Simulation summary

LDA gives a (001) film of MgCd4O5 (about 9 Å thick, with Hg for the outermost Cd) (remark: doubtful) a work function φ of 5.44 eV.

HSE predicts that the (101) surface of Mg4HfAg5 (P4/mmm) (12.5 Å film) has a work function φ of 3.81 eV.